ωB97M-V//r2SCAN+rVV10 run on MnCl2(10-14) slab, reaction Mn(PF3)* + 2 Cl* → Mn vacancy + MnCl2(PF3)(g) at a top Mn atom (originally bonded to 5 Cl), 1.58 nm² cell (remark: not checked against measurements) finished: desorption energy of the etch product = 3.22 eV
rev-vdW-DF2 run on pristine NiAl(110), ordered monolayer of the phosphonic acid C10H6F17O3P (R-PO(OH)2 → RPO3* + H2, R = 1H,1H,2H,2H-perfluorodecyl), 2.47 molecules per nm², 2 per cell (remark: this kind of calculation missed its lab check; such tilts were far too large) finished: mean tilt of the tails from the surface normal = 51.5 degrees
ωB97M-V/SMD//B3LYP-D4 run on second intermediate in the aqueous oxidation of the Ge-Si bond of Ge(OH)2F-SiH3 (a cluster model of SiGe) by HO2⁻, 3 further explicit waters, etchant at 1 mol/L, multistep oxidation; at this point: with the bond whole finished: Ge-Si Wiberg bond order (bond to the leaving group) = 0.42, intrinsic atomic orbital charge on the central Ge = 1.08 e, intrinsic atomic orbital charge on the leaving Si = 0.81 e
DFT (r2SCAN) run on amorphous oxide of Ga and Zn in the atomic ratio 1:2, O atom (bonded to 1 Ga and 3 Zn; 3.37 Å from the defect) at an O vacancy (charge +2; the missing O was bonded to 4 Zn; nearest metals Zn at 2.2 Å, Zn at 2.6 Å, Zn at 2.8 Å, Ga at 3.1 Å and Zn at 3.3 Å) (remark: such values missed their lab check; a learned potential made the glass; includes a lasting rearrangement of the glass) finished: quadrupole coupling C_Q of ¹⁷O = -1.60 MHz, field-gradient asymmetry η = 0.64